Computed values

Crystal & Symmetry & Case & Functional & Remark & Result \\
\hline
MgSiTe3 & R3m & two-dimensional crystal, 2 ML & rVV10 & - & N(E) within ~0.2 eV of EF 0.471 states/eV per atom \\
vanadium niobium oxide VNbO4 & I-4m2 & (100)-oriented surface, slab thickness = 3.9 Å & PBE & - & N(E) within ~0.2 eV of EF 0.429 states/eV per atom; spin polarization near the Fermi level 76.23 %; largest single-site spin moment (m_max) 1.475 Bohr magnetons \\
Pt-In-Ga compound PtInGa & F-43m & (110)-oriented surface, slab thickness = 10.9 Å & PBEsol & - & N(E) within ~0.2 eV of EF 0.457 states/eV per atom \\
iron indium antimonide Fe2InSb & P2_1 & (100)-oriented surface, slab thickness = 5.0 Å & PBEsol & - & N(E) within ~0.2 eV of EF 0.884 states/eV per atom; spin polarization near the Fermi level -60.23 %; largest single-site spin moment (m_max) 2.372 Bohr magnetons \\
Zn-Al compound ZnAl2 & P-3m1 & (10-10)-oriented surface, slab thickness = 7.3 Å & r²SCAN+D4 & - & N(E) within ~0.2 eV of EF 0.392 states/eV per atom \\
SrFe2As2 & I4/mmm & (101) surface, 11.3 Å film & WC & doubtful & N(E) within ~0.2 eV of EF 1.137 states/eV per atom \\
NbZr2C2N(10-10) & P-3m1 & slab thickness = 5.6 Å & AM05 & - & N(E) within ~0.2 eV of EF 0.576 states/eV per atom \\
Mn-Co-Pd compound MnCoPd2 & Pmmm & - & r2SCAN & - & N(E) within ~0.2 eV of EF 0.711 states/eV per atom; average Fermi velocity 3.722 10⁵ m/s; spin polarization near the Fermi level -62.47 %; largest single-site spin moment (m_max) 4.023 Bohr magnetons \\
3R-tantalum disulphide & - & two-dimensional crystal, 2 ML & PBE+rVV10L & - & N(E) within ~0.2 eV of EF 0.745 states/eV per atom \\
copper tin oxide CuSnO2 & P4mm & - & rev-vdW-DF2 & doubtful & N(E) within ~0.2 eV of EF 0.361 states/eV per atom \\
ZrTiN2 & R-3m & - & PBE & - & N(E) within ~0.2 eV of EF 0.373 states/eV per atom \\
SnGe & R-3m & (0001) surface, 14.4 Å film, hydrogen-capped & PBEsol & doubtful & N(E) within ~0.2 eV of EF 0.030 states/eV per atom \\
NbOSe & P6_3mc & two-dimensional crystal, 2 ML & PBE+D3(BJ) & - & N(E) within ~0.2 eV of EF 1.222 states/eV per atom \\
LaSbTe & P4/nmm & (100) surface, 6.5 Å film & PBE & doubtful & N(E) within ~0.2 eV of EF 0.770 states/eV per atom \\
YNi2B2C (yttrium nickel borocarbide) & I4/mmm & - & PBEsol & - & N(E) within ~0.2 eV of EF 0.478 states/eV per atom \\
MoSiC2(11-20) & P6_3mc & slab thickness = 4.7 Å & PBE & - & N(E) within ~0.2 eV of EF 0.330 states/eV per atom \\